LaNi3Zn2, (110)-oriented film, ~12 Å thick, indexed on the ordered crystal's axes, outermost Ni replaced by Co
functional: r2SCAN
N(E) within ~0.2 eV of E_F: 0.590 states/eV per atom
spin polarization around the Fermi energy: -18.73 %
largest local magnetic moment (spin contribution): 1.544 μB